Calculated properties

When the (311) surface of C (Fd-3m) (18.2 Å slab, cut between atomic planes 0.80 Å apart, reconstructed in a cell of 4.36 × 5.03 Å at 107°, for the C atom 0.22 Å below the outermost atom) is calculated with r2SCAN meta-GGA, the Bader charge (the lower of its 2 distinct values) is -0.12 e, the Bader charge (the higher of its 2 distinct values) is -0.11 e, the shortest C-C distance (the lower of its 2 distinct values) is 1.363 Å and the shortest C-C distance (the higher of its 2 distinct values) is 1.366 Å. We ran DD-r²SCAN on Sc substituting for Si next to a C vacancy in 4H-carborundum (in its lowest form at each charge) (remark: the spin is unsure; not checked against measurements) and found that its relaxation volume (charge -1, Fermi level at the valence band top) is 5.0 Å³, its relaxation volume (charge -1, Fermi level at the conduction band bottom) is 4.5 Å³, its slope of the formation energy with tensile biaxial strain in the (001) plane (charge -1, Fermi level at the valence band top) is 12 meV/%, its slope of the formation energy with tensile strain under uniaxial stress along [100] (charge -1, Fermi level at the valence band top, minimum over orientations) is -40 meV/% and its slope of the formation energy with tensile strain under uniaxial stress along [100] (charge -1, Fermi level at the valence band top, maximum over orientations) is 95 meV/%. We ran HSE06 hybrid DFT on Ta substituting for Hf next to an O vacancy in ordered Hf$_{0.5}$Zr$_{0.5}$O$_2$ (Pc) (polar orthorhombic phase, Hf and Zr in alternate (001) planes, charge -2, spin 1/2, on the O site with 1 Hf and 2 Zr at a mean 2.11 Å, about C1 symmetry, nucleus: O with 2 Hf at 2.13 to 2.24 Å and 2 Zr at 2.16 to 2.24 Å, 5.15 Å from the atom with the most spin) and found that its net p spin on the atom (in its PAW sphere) is 0.005 electrons. When bilayer WSSe in AbA/AbA stacking with the S planes facing (bottom layer Se-W-S, top layer S-W-Se, read upward) (at +2% biaxial strain, sites lettered from the bottom, anions in capitals) is calculated with optB86b-vdW (remark: not checked against measurements; sensitive to the choice of valence shells), the energy relative to AbA BcB stacking is 77.72 meV per unit cell and the interlayer spacing between the facing atomic planes is 3.635 Å. We ran r²SCAN+rVV10//rev-vdW-DF2 on the reaction HCOOH* → COOH* + H* on Ru(0001) precovered with 1.3 hfac per nm² (1.59 nm² cell, hfac: hexafluoroacetylacetonate) (remark: the same calculation in rev-vdW-DF2 missed its lab check on clean surfaces' barriers; any barrier to entering the layer is left out) and found that its energy of the transition state relative to the gas-phase reactant is -1.09 eV. When an O atom (bonded to 4 In; 2.84 Å from the defect) at an O vacancy with one H 2.8 Å away (charge -1; as H on metal; the missing O was bonded to 3 In; the metals nearest to the vacant site are In at 1.6 Å, In at 1.8 Å, In at 2.3 Å, In at 3.2 Å and Ga at 3.6 Å) in amorphous indium gallium zinc oxide with an atomic ratio of In:Ga:Zn = 3:1:1 is calculated with r2SCAN meta-GGA (remark: such values missed their lab check; a learned potential made the glass; it may ionize in a larger cell; metals trap two of the electrons, and in HSE06 such forms are almost never as stable as charge +1), the quadrupole coupling C_Q of ¹⁷O is 2.11 MHz and the field-gradient asymmetry η is 0.49. When the reaction Ge-Se + HF → Ge-F + H-Se of one molecule with one Ge-Se bond in amorphous-phase GeSe$_2$ (at one 2.37 Å bond picked as typical, with the attacked Ge bonded to 4 Se, and the leaving Se to 2 Ge at an angle of 98° to the bond) is calculated with r²SCAN+rVV10 (remark: a learned potential made the glass), the zero-point correction to the energy of the molecule beside the bond before it reacts (relative to the free gas and the empty glass) is 0.05 eV and the zero-point correction to the reaction energy (from the free gas and the empty glass) is 0.01 eV. We ran r²SCAN+rVV10 on a single Cr adatom on free-standing pristine monolayer h-BN under 2% biaxial tensile strain (at the transition state for passing through) and found that its deformation energy of the sheet is 11.72 eV. We ran DFT (PBEsol) on the band of the Hf-O stretch of OH bonded to Hf (one mode per cell) at the reacting site before the step O-HfCl2(OH)* + H2O → O-HfCl(OH)2* + HCl (earlier: HfCl4 binds at O-H and loses Cl as HCl, then H2O replaces the grafted group's Cl with OH, releasing HCl) on α-cristobalite SiO2(101) with 4.9 single silanols per nm² (1.6 nm² cell) (remark: not checked against measurements; less sure, as it couples to atoms that were held) and found that its infrared intensity (per cell, field normal to the surface) is 0.0 km/mol. When Mn_5 cluster adsorbed on Ta(110) (lowest form found, unreacted with the surface) is calculated with r²SCAN+rVV10 (remark: this method missed its lab check; its magnetic state differs between methods), the binding energy per atom against isolated adatoms (positive if bound) is 0.10 eV, the energy to detach one atom as an isolated adatom is 0.17 eV, the binding energy per atom against free atoms (positive if bound) is 3.55 eV and the energy to split into adsorbed clusters of 3 and 2 atoms is 0.26 eV. We ran ωB97X-D3(BJ) on the ligand exchange Sc(N(CH$_3$)$_2$)3 + Si$_2$H$_6$ → ScH(N(CH$_3$)$_2$)2 + CH$_3$N(CH$_3$)SiH$_2$SiH$_3$ in the gas phase and found that its Sc-H distance (new bond in the first product) is 1.87 Å, its Sc-H Mayer bond order (new bond in the first product) is 0.95, its Hirshfeld charge on the Sc in the first product is 0.64 e, its Si-N distance (new bond in the second product) is 1.72 Å, its Si-N Mayer bond order (new bond in the second product) is 1.12 and its Hirshfeld charge on the Si at the reaction site in the second product is 0.26 e. When the reaction MoOCl3* → MoOCl2* + Cl* on Si-terminated Mo3Si(110) precovered with 17.7 Si per nm² (1.35 nm² cell) is calculated with harmonic transition-state theory on rev-vdW-DF2 (remark: this method missed its lab check on clean surfaces' barriers; the surface itself rearranges; the layer rearranges into a higher form than its reference, and a lower one may exist; the search may have missed a lower arrangement of the layer; only an estimate, as no saddle converged), the log10 of the backward rate constant in s⁻¹ (300 °C, per site at unit coverages) is 7.2 and the log10 of the reaction probability per collision from the gas (300 °C) is 0.0. We ran harmonic transition-state theory on r²SCAN+rVV10//rev-vdW-DF2 on HCOOH* → COOH* + H* on EtCp-precovered Ir(211) (1.6 EtCp/nm²) (1.82 nm² cell) (remark: the same calculation in rev-vdW-DF2 missed its lab check on clean surfaces' barriers) and found that its log10 of the forward rate constant in s⁻¹ (200 °C) is 9.6, its log10 of the forward rate constant in s⁻¹ (300 °C) is 10.2, its log10 of the forward rate constant in s⁻¹ (400 °C) is 10.5 and its log10 of the backward rate constant in s⁻¹ (300 °C, per site at unit coverages) is -0.7. We ran HSE06 hybrid DFT on Tc substituting for Sn in rutile tin(IV) oxide (P4$_2$/mnm) (charge +1, spin 1, about C2h symmetry, nucleus: O with 1 Tc at 1.99 Å and 2 Sn at 2.09 to 2.10 Å, 1.99 Å from the atom with the most spin, mean of 2 alike) and found that its isotropic ¹⁷O hyperfine coupling a is -1.77 MHz, its axial ¹⁷O hyperfine coupling b (A∥ = a + 2b) is -4.48 MHz, its quadrupole coupling eQVzz/h of ¹⁷O is 5.90 MHz, its field-gradient asymmetry η is 0.16, its net spin on the atom (in its Voronoi cell) is 0.084 electrons and its net s spin on the atom (in its PAW sphere) is 0.001 electrons. When an H atom (of a hydroxyl; nearest O at 1.000 and 1.68 Å; its O has Ga at 1.96 Å (which has 3 O), Zn at 2.01 Å (5 O), Zn at 2.20 Å (4 O)) at an O vacancy holding two H (charge +2; as one H on metal and a hydroxyl; the missing O was bonded to 2 Ga and 2 Zn; nearest metals Zn at 1.5 Å, Ga at 1.9 Å, Zn at 2.2 Å, Ga at 2.3 Å and Ga at 3.3 Å) in amorphous indium gallium zinc oxide with an atomic ratio of In:Ga:Zn = 1:3:2 is calculated with LAK on r²SCAN geometries (remark: such values missed their lab check, which had only other elements; a learned potential made the glass), the quadrupole coupling C_Q of ²H is 0.194 MHz and the field-gradient asymmetry η is 0.07. We ran r²SCAN+rVV10 on the Ruddlesden–Popper (RP) compound Ca$_5$Zr$_4$O$_{13}$ (stress-free, space group Cmc21, the ideal Ruddlesden-Popper cell's axes a ≤ b) (remark: not checked against measurements) and found that its mean bond angle at the anions that join octahedra is 145.3 degrees and its largest deviation of a cell angle from 90° is 1.9 degrees. We ran r²SCAN + Landauer transport on N at the Σ11 (332)[1-10] symmetric tilt grain boundary in fcc Cu (interstitial, 0.83 solute atoms per nm²) (remark: this method missed its lab check on pure metals' clean boundaries; may not be converged) and found that its specific resistance added to the clean boundary's is 0.096 fΩ m², its specific resistance is 0.279 fΩ m², its mean electron reflection probability is 23.8 % and its Landauer conductance per area is 0.8541 ×10¹⁵ S/m². When Zn/O co-substituted B1-Al$_{0.67}$Sc$_{0.33}$N (Zn on 2.08% of cation sites, O on 2.08% of anion sites) (stress-free, one quasi-random Al31Sc16ZnN47O cell) is calculated with DFT-LDA (remark: the same calculation in HSE06 missed its lab check), the calculated band gap (counting any defect levels) is 1.32 eV. We ran TASK on r²SCAN geometries on ZnO:Ta (P6₃mc) with [Ta] = 5.9×10²⁰ cm⁻³ (1.39% of Zn sites) (periodic array of neutral dopants, at the undoped r2SCAN lattice, site symmetry 3m, no spin-orbit coupling) (remark: not checked against measurements; another form is close in energy, and other methods may prefer it) and found that its mean energy of the second-lowest Ta d level in the conduction band (above the valence band edge) is 5.71 eV, its bottom of the second-lowest Ta d level in the conduction band (above the valence band edge) is 5.63 eV, its top of the second-lowest Ta d level in the conduction band (above the valence band edge) is 5.79 eV, its filling of the second-lowest Ta d level in the conduction band is 0.0 % and its share on Ta of the second-lowest Ta d level in the conduction band is 48 %. When a surface Zn atom (bonded to 4 O; 1.3 Å below the adsorbate-free surface's top heavy atom; one of 2 alike) beside intact adsorbed SiH2Cl2 on hydroxylated (0001) surface of wurtzite ZnO with 5.6 bridging OH groups per nm² (coverage 0.92 per nm²) is calculated with HSE06 ΔSCF on r²SCAN+rVV10 geometries (remark: its lab check passed, but had no case like this; the slab has an unscreened polarization field; the slab's own field lowers the top's lines by roughly 0.2 eV against the substrate's; its calibration, in a metal, may not carry over; at best metastable, as a reacted form is lower; a bond of the surface opens), the core-level Zn 2p3/2 binding energy (from the vacuum level of the adsorbate-free surface, calibrated to one measured line) is 1024.49 eV. When the reaction Al(dmap)I* → Al(dmap)* + I* on Al/Cu-terminated η2-CuAl(001) (axes b < c < a) (dmap: 1-dimethylamino-2-propoxide) is calculated with r²SCAN+rVV10//rev-vdW-DF2 (remark: the same calculation in rev-vdW-DF2 missed its lab check; the saddle has no imaginary mode on a rigid slab), the activation barrier from the adsorbed reactant is 0.22 eV. When cleavage fracture on (10$\bar{1}$0) planes in hexagonal zinc monosulfide (ZnS) (P6$_3$mc) (wurtzite structure, cut between atomic planes 2.20 Å apart, with Zn and S outermost on both sides) is calculated with r2SCAN meta-GGA (remark: on a k-mesh that may miss the band edges), the calculated band gap (at a rigid opening of 1.4 Å) is 2.10 eV, the calculated band gap (at a rigid opening of 1.9 Å) is 1.94 eV, the calculated band gap (at a rigid opening of 2.6 Å) is 1.85 eV and the calculated band gap (at a rigid opening of 3.6 Å) is 1.84 eV. When the reaction H2* → 2 H* on Al-terminated Al3Ti(110) precovered with 8.6 I per nm² (1.4 nm² cell) is calculated with r²SCAN+rVV10//rev-vdW-DF2 (remark: not checked against measurements; the surface itself rearranges; the layer rearranges into a lower form than its reference; an adsorbed state may be short-lived; the layer has a lower arrangement that the search missed; the search may have missed a lower arrangement of the layer; may include a further rebuilding of the surface), the reaction energy (each species adsorbed separately) is -0.62 eV. When the reaction Ru(cyclo[CCHCHCHCHCH])(chd)* → Ru(chd)* + cyclo[CCHCHCHCHCH]* on Al/Ru-terminated RuAl(110) (chd: 1,3-cyclohexadiene) is calculated with rev-vdW-DF2 (remark: this method puts whole depositions too far uphill; an adsorbate's ring lies on the surface, and has nearly left its metal), the reaction energy (each species adsorbed separately) is 0.40 eV. We ran r2SCAN meta-GGA on F substituting for O next to Zn substituting for Al in α-aluminum(III) oxide (charge -2) (remark: such values missed their lab check) and found that its initial-state O 1s binding-energy shift from the perfect crystal (one atom 2.5 Å from the defect's centre) is -1.38 eV, its initial-state O 1s binding-energy shift from the perfect crystal (one atom 2.6 Å from the defect's centre, the lower in value of 2 sorts there) is -2.12 eV, its initial-state O 1s binding-energy shift from the perfect crystal (one atom 2.6 Å from the defect's centre, the higher in value of 2 sorts there) is -0.97 eV, its initial-state O 1s binding-energy shift from the perfect crystal (one atom 2.7 Å from the defect's centre) is -0.99 eV, its initial-state O 1s binding-energy shift from the perfect crystal (one atom 2.9 Å from the defect's centre, the 3rd highest in value of 3 sorts there) is -1.05 eV and its initial-state O 1s binding-energy shift from the perfect crystal (one atom 2.9 Å from the defect's centre, the 2nd highest in value of 3 sorts there) is -0.83 eV. When the reaction C2H2(g) → C2H2* (addition to dangling bonds; one C atom bonds to each site) at two neighbouring rebonded atoms at a step's foot (bare Si and bare Si) on clean 2×1-reconstructed Si(001) surface containing rebonded SB steps (4.73 nm² cell) is calculated with HSE06-D3(BJ)//r²SCAN+rVV10 (remark: not checked against measurements; a structure isn't fully relaxed; the steps were kept buckled, though a level form with spins is lower in some methods; the surface has already gained unpaired spins), the adsorption energy before reaction (negative if bound) is -3.10 eV. We ran HSE06 on r²SCAN geometries on an O atom (bonded to 3 Ga; 2.52 Å from the defect) at an O vacancy with two H 2.7 and 4.2 Å away (charge +2; as one H on metal and a hydroxyl; the missing O was bonded to 3 Ga; the metals nearest to the vacant site are Ga at 2.0 Å, Ga at 2.1 Å, Ga at 2.4 Å, Ga at 2.8 Å and Ga at 3.4 Å) in amorphous Ga-Zn oxide (Ga:Zn = 5:1) (remark: such values missed their lab check; a learned potential made the glass) and found that its quadrupole coupling C_Q of ¹⁷O is 3.93 MHz. We ran HSE06 hybrid DFT on Ge substituting for Ga next to the N self-interstitial in gallium mononitride (GaN) (net spin 1 μB at charge +1 and 0 μB at charge 0) (remark: the carrier changes its orbital on the way; such barriers missed their lab check, and real ones can be far lower) and found that its classical capture barrier from the configuration-coordinate curves (electron capture at charge +1) is 0.14 eV, its Marcus capture barrier (electron capture at charge +1) is 0.11 eV and its Marcus capture barrier (hole capture at charge 0) is 0.32 eV. We ran G0W0@ωB97X-D3(BJ)//ωB97X-D3(BJ) on gaseous Zn(iPr) (name: isopropylzinc) (remark: not checked against measurements) and found that its binding energy of occupied level 1 (counted from the highest, with levels of like energy grouped) is 6.9 eV, its binding energy of occupied level 2 (counted from the highest, with levels of like energy grouped) is 9.1 eV, its binding energy of occupied level 3 (counted from the highest, with levels of like energy grouped) is 10.1 eV, its binding energy of occupied level 4 (counted from the highest, with levels of like energy grouped) is 12.2 eV, its binding energy of occupied level 5 (counted from the highest, with levels of like energy grouped) is 13.7 eV and its binding energy of occupied level 6 (counted from the highest, with levels of like energy grouped) is 14.0 eV. We ran rev-vdW-DF2 on Si-terminated IrSi(011) with N at the transition state for inward diffusion (axes b < a < c, the most weakly bound atom of an adsorbed layer of 5.1 N atoms/nm² (4 per cell), with the others left on the surface, between its most stable site on the surface and that up to 2.15 Å deep) (remark: the layer reconstructs the surface, and other reconstructions may be lower; a whole plane shifted sideways, so it may depend on the slab's size; the saddle leads to a state with another adatom moved) and found that its height of N above the clean surface's top atoms is -1.54 Å, its distance from N to the nearest Si is 1.75 Å, its distance from N to the nearest Ir is 1.99 Å, its distance from N to the nearest other N of the layer is 2.43 Å and its Bader charge of N is -1.45 e. When interstitial Zn in aluminium antimonide (AlSb) (neutral) is calculated with PBEsol (partly with r²SCAN force constants) + T-matrix and Boltzmann transport (remark: the same calculation in r2SCAN missed its lab check), the threshold defect concentration (lowering the lattice thermal conductivity at 300 K by 10%) is 6.7e+18 cm⁻³ and the threshold defect concentration (lowering the lattice thermal conductivity at 300 K by 50%) is 1.1e+20 cm⁻³. When the reaction H2O → OH* + H* (dissociative adsorption) on bare monoclinic HfO$_2$($\bar{1}$11) (1.31 nm² cell) is calculated with transition-state theory on rev-vdW-DF2//r²SCAN+rVV10 (remark: r2SCAN+rVV10 missed its lab check on barriers; a lower path may exist), the log10 of the rate constant of crossing the barrier in s⁻¹ (from the adsorbed state, 100 °C) is 10.0, the log10 of the rate constant of crossing the barrier in s⁻¹ (from the adsorbed state, 200 °C) is 10.7, the log10 of the rate constant of crossing the barrier in s⁻¹ (from the adsorbed state, 300 °C) is 11.1 and the log10 of the rate constant of crossing the barrier in s⁻¹ (from the adsorbed state, 400 °C) is 11.3.